Simulation summary

Within MS-B86bl, a neutral Ag vacancy (site 1 of 3) in Mg₃AuAg₂ [P3̄m1] (36-atom cell) (remark: doubtful) is found to have an electronic DOS in a window of about ±0.4 eV centered on the Fermi energy of 0.272 states/eV per atom.

Within r2SCAN+rVV10, Co₃Si [P6₃/mmc] is found to have an electronic DOS in a window of about ±0.4 eV centered on the Fermi energy of 1.049 states/eV per atom.

Within HSE12, ordered Sc₇Hf₀.₅Ti₀.₅ [Amm2] is found to have an electronic DOS in a window of about ±0.4 eV centered on the Fermi energy of 1.107 states/eV per atom.

Within GGA-PBEsol, VTi₃C₃N [R3m] is found to have an electronic DOS in a window of about ±0.4 eV centered on the Fermi energy of 0.333 states/eV per atom.

Ag₅Cu₃ [C2/m] was studied in HSE (remark: doubtful), where its electronic DOS in a window of about ±0.4 eV centered on the Fermi energy equals 0.214 states/eV per atom.

Within GGA-PBEsol, a Mo substitutional on Ta in Ta₂RhC [R3̄m] (1 in 14) is found to have an electronic DOS in a window of about ±0.4 eV centered on the Fermi energy of 0.557 states/eV per atom.

Ta₇Nb₅ [Cmmm] was studied in HSE, where its electronic DOS in a window of about ±0.4 eV centered on the Fermi energy equals 1.129 states/eV per atom.

Within r2SCAN+SOC, a Cr substitutional on Al in FeAl (iron monoaluminide) [Pm3̄m] (1 in 16) (remark: doubtful) is found to have an electronic DOS in a window of about ±0.4 eV centered on the Fermi energy of 0.946 states/eV per atom, a total spin magnetic moment of the cell of 9.727 Bohr magnetons, a largest local spin magnetic moment μ_spin of 1.397 Bohr magnetons and a maximum absolute site-resolved orbital moment m_orb of 0.051 Bohr magnetons.

Fe substituting for Cu (site 3 of 6) in AgCu2 [Cm] (1 in 24) was studied in r²SCAN, where its electronic DOS in a window of about ±0.4 eV centered on the Fermi energy equals 0.320 states/eV per atom, its spin polarisation near the Fermi level equals -11.74 %, its total spin magnetic moment of the cell equals 3.068 Bohr magnetons and its largest local spin magnetic moment μ_spin equals 3.111 Bohr magnetons.

Within HSE, a Zr substitutional on Sr in Sr₂HfAlO₆ [Fm3̄m] (1 in 8) is found to have an electronic DOS in a window of about ±0.4 eV centered on the Fermi energy of 0.331 states/eV per atom.

Within HSE, a Ga substitutional on Al (next to 6 Al and 6 Cu) in NiCu₂Al₂ [R3m] (1 in 14) is found to have an electronic DOS in a window of about ±0.4 eV centered on the Fermi energy of 0.322 states/eV per atom.

Within GGA-PBEsol, a neutral N vacancy (site 2 of 3) in Hf₆Ta₂C₅N₃ [Pm] (32-atom cell) is found to have an electronic DOS in a window of about ±0.4 eV centered on the Fermi energy of 0.277 states/eV per atom.

Within GGA-PBEsol, Hf₂Fe₂IrRhAl₂ [P4̄m2] is found to have an electronic DOS in a window of about ±0.4 eV centered on the Fermi energy of 0.261 states/eV per atom.

A neutral Si vacancy (next to 4 Si, 2 Ta and 2 V) in TiTa2VSi8 [C2] (36-atom cell) was studied in r2SCAN+rVV10, where its electronic DOS in a window of about ±0.4 eV centered on the Fermi energy equals 0.381 states/eV per atom.

Sc₄Cu₅Ag [Amm2] was studied in HSE, where its electronic DOS in a window of about ±0.4 eV centered on the Fermi energy equals 0.483 states/eV per atom and its E_mix (ref. Sc₂Ag₃ and Sc₂Cu₃, both I4/mmm) equals 16.01 meV per atom.

Se substituting for N (next to 3 Hf and 3 Zr) in Hf3Zr4TiN8 [R-3m] (1 in 16) was studied in HSE, where its electronic DOS in a window of about ±0.4 eV centered on the Fermi energy equals 0.280 states/eV per atom.

A B substitutional on C (site 1 of 5) in Ta₄V₅WC₅ [P3m1] (5% B) was studied in r²SCAN, where its electronic DOS in a window of about ±0.4 eV centered on the Fermi energy equals 0.416 states/eV per atom.

Cu substituting for Co in Ta4RhCo [P4/mcc] (1 in 4) was studied in r2SCAN+rVV10, where its electronic DOS in a window of about ±0.4 eV centered on the Fermi energy equals 0.786 states/eV per atom.

Within AM05, Pd₅AuIn₃ [P6₃/mcm] is found to have an electronic DOS in a window of about ±0.4 eV centered on the Fermi energy of 0.362 states/eV per atom.

Neutral antisite As on the Se sublattice in Sc₂AsSe [P4/mmm] (32-atom cell) was studied in r²SCAN, where its electronic DOS in a window of about ±0.4 eV centered on the Fermi energy equals 0.358 states/eV per atom.

A Co substitutional on Mg in Mg₂FeO₄ [I4₁/amd] (1 in 8) was studied in LDA+U, where its electronic DOS in a window of about ±0.4 eV centered on the Fermi energy equals 0.350 states/eV per atom, its spin polarisation near the Fermi level equals 89.70 %, its total spin magnetic moment of the cell equals 19 Bohr magnetons and its largest local spin magnetic moment μ_spin equals 4.136 Bohr magnetons.

Within MGGAC, Os substituting for Fe in BaFe4Sb12 [Im-3] (1 in 8) is found to have an electronic DOS in a window of about ±0.4 eV centered on the Fermi energy of 0.292 states/eV per atom, a spin polarisation near the Fermi level of -77.43 %, a total spin magnetic moment of the cell of 3.957 Bohr magnetons and a largest local spin magnetic moment μ_spin of 1.163 Bohr magnetons.

Hg substituting for Al (site 4 of 4) in Ag5Cu2Al7 [P-6m2] (14.3% Hg) was studied in LDA, where its electronic DOS in a window of about ±0.4 eV centered on the Fermi energy equals 0.239 states/eV per atom.

Within r2SCAN+SOC, V₅RuSi₂ [P4̄m2] is found to have an electronic DOS in a window of about ±0.4 eV centered on the Fermi energy of 0.552 states/eV per atom.